Calculated properties

formula	symmetry	theory	remark	Seebeck coefficient at zero doping and 300 K with 1/τ(E) ∝ DOS(E) [uV/K]	Seebeck coefficient at zero doping and 600 K with 1/τ(E) ∝ DOS(E) [uV/K]	Seebeck coefficient at zero doping and 900 K with 1/τ(E) ∝ DOS(E) [uV/K]
ErAlGe	Cmcm	r²SCAN with spin–orbit coupling	The undoped crystal's own electrons and holes change the coefficient by 10 μV/K or more up to 10²¹ per cm³ at 300 K, up to 10²¹ at 600 K and up to 10²¹ at 900 K, and the second set's often at heavier doping and lower temperature too. Those values hang on the overlap, and on giving electrons and holes the same relaxation time. r2SCAN can close a real gap	-1	0	0
DyIrSi3	I4mm	HSE06	-	6	9	12